Calculated properties

## MgTa₄Rh₅(110) slab in P4/mmm, film 8.2 angstroms in thickness
HSE06 results
work function Φ: 4.49 eV

## ordered InP₀.₂As₀.₄Sb₀.₄(100) slab in I4̄m2, film 4.4 angstroms in thickness
HSE06 results
theoretical Eg^dir: 1.518 eV

## In2Al2AsSb3 in P3m1, neutral Sb-on-In antisite (next to 4 Sb), 32-atom cell
r²SCAN results
mean outward relaxation of the nearest neighbours around the defect: 0.140 angstrom
maximum host-atom displacement: 0.192 angstrom

## SrMg2In6 in Immm
PBEsol results
bulk modulus B: 40 GPa